rhombohedral lithium iron gallium oxide Li4Fe3GaO8 (#166) / the RPA on the spins' coupling (on r2SCAN+U's orbitals) (remark: too small to rank the orders) / energy of antiparallel relative to parallel spins in the random phase approximation: -2 meV per magnetic atom
monoclinic yttrium manganese iron oxide Y2MnFeO6 (#14) / the RPA on the spins' coupling (on r2SCAN+U's orbitals) / energy of antiparallel relative to parallel spins in the random phase approximation: -69 meV per magnetic atom
triclinic vanadium oxide V4O7 (#2) / the RPA on the spins' coupling (on r2SCAN+U's orbitals) (remark: too small to rank the orders) / energy of antiparallel relative to parallel spins in the random phase approximation: -4 meV per magnetic atom
monoclinic Mn2Sb2O7 (#12) / the RPA on the spins' coupling (on r2SCAN+U's orbitals) (remark: too small to rank the orders) / energy of antiparallel relative to parallel spins in the random phase approximation: -2 meV per magnetic atom